Calculated properties

| Crystal | Symmetry | Case | Theory | Remark | ¹⁷O isotropic hyperfine coupling constant [MHz] | Anisotropic part b of the ¹⁷O hyperfine interaction (A∥ = a_iso + 2b) [MHz] | ¹⁷O NQCC [MHz] | Local spin population from Voronoi analysis [electrons] |
|---|---|---|---|---|---|---|---|---|
| α-quartz SiO2 | P3221 | C on O's site, charge +1, spin 1/2, about C1 symmetry, nucleus: O with 2 Si at 1.61 Å, 2.84 Å from the atom with the most spin | PBEsol on HSE06 geometries | this charge is never the stable one | -8.75 | -4.26 | -4.98 | 0.026 |